r2SCAN gives Y2CuAg (space group No. 38) a density of states within about 0.2 eV of the Fermi level of 0.820 states/eV per atom and a mean Fermi velocity of 3.532 10⁵ m/s.